Computed values

rev-vdW-DF2//r2SCAN+rVV10 gives the reaction [C7H17NO2Si]H* + Ru(EtCp)2 → [C7H17NO2Si]Ru(EtCp)* + EtCpH (Ru(EtCp)2 = bis(ethylcyclopentadienyl)ruthenium) at a full inhibitor layer of (3-aminopropyl)triethoxysilane (bound by APTES + H* → SiC7H18NO2* + C2H6O; 1.4 per nm²), less one molecule per cell, on amorphous SiO$_{2}$ surface bearing 4.1 OH groups per nm² (1.45 nm² periodic slab model) (remark: not checked against measurements; an unconfirmed saddle; one patch of a glass that a learned potential made; the slab has a lower form) a transition-state energy (relative to the separated reactants) of 1.84 eV and an activation barrier (from the adsorbed state) of 2.92 eV.